Simulation summary

Calculations on K3Ag3As2 (#166) with HSE yield a shear modulus (Hill average) of 10.30 GPa, a Young's modulus (Hill average) of 26.98 GPa, an elastic constant C11 of 40.05 GPa, an elastic constant C12 of 11.33 GPa, an elastic constant C13 of 16.29 GPa and an elastic constant C33 of 46.58 GPa.
Calculations on Sn3GeSi9C (#8) with r²SCAN yield a shear modulus (Hill average) of 52.88 GPa, a Young's modulus (Hill average) of 130.1 GPa, an energy of mixing from Ge4Si9C and Sn4Si9C in the Cm structure of 6.083 meV/atom, a Poisson's ratio (Hill average) of 0.230, a longitudinal speed of sound in a polycrystal of 6.225 km/s and a transverse speed of sound in a polycrystal of 3.686 km/s.
With MACE-MPA-0+D3(BJ) (machine-learned potential), we obtain for In8Se7S (#160) a shear modulus (Hill average) of 14.77 GPa, a Young's modulus (Hill average) of 38.08 GPa, a highest zone-centre vibration of the computed cell of 264.4 cm⁻¹, an energy of mixing from InS and InSe in the R-3m structure of 2.844 meV/atom and a Poisson's ratio (Hill average) of 0.289.
With MACE-MPA-0 (machine-learned potential), we obtain for Sc4Tl3InSe8 (#166) a shear modulus (Hill average) of 24.39 GPa, a Young's modulus (Hill average) of 60.32 GPa, an elastic constant C11 of 72.87 GPa, an elastic constant C12 of 16.43 GPa, an elastic constant C13 of 23.31 GPa and an elastic constant C33 of 71.98 GPa.
Calculations on CaO2 (#71) with HSE yield a shear modulus (Hill average) of 46.22 GPa, a Young's modulus (Hill average) of 119.8 GPa, a Poisson's ratio (Hill average) of 0.296, a longitudinal speed of sound in a polycrystal of 7.139 km/s, a transverse speed of sound in a polycrystal of 3.845 km/s and an elastic Debye temperature of 546.9 K.
With PET-MAD-S 1.6 (machine-learned potential), we obtain for InGa5Sb3Bi2As (#25) a shear modulus (Hill average) of 27.07 GPa, a Young's modulus (Hill average) of 67.90 GPa, a highest zone-centre vibration of the computed cell of 237.3 cm⁻¹, an energy of mixing from InGa5Sb3As3 and InGa5Sb3Bi3 in the Pmm2 structure of 7.588 meV/atom, a Poisson's ratio (Hill average) of 0.254 and a longitudinal speed of sound in a polycrystal of 3.659 km/s.
Calculations on Co7Pd4Ni3 (#156) with PET-OMat-S (machine-learned potential) yield a shear modulus (Hill average) of 69.43 GPa, a Young's modulus (Hill average) of 185.1 GPa, an elastic constant C11 of 300.0 GPa, an elastic constant C12 of 146.4 GPa, an elastic constant C13 of 114.2 GPa and an elastic constant C33 of 311.9 GPa.
With SevenNet-l3i5 (machine-learned potential), we obtain for Zr2PtNi (#31) a shear modulus (Hill average) of 24.34 GPa, a Young's modulus (Hill average) of 69.30 GPa, a highest zone-centre vibration of the computed cell of 209.5 cm⁻¹, a Poisson's ratio (Hill average) of 0.423, a longitudinal speed of sound in a polycrystal of 4.298 km/s and a transverse speed of sound in a polycrystal of 1.565 km/s.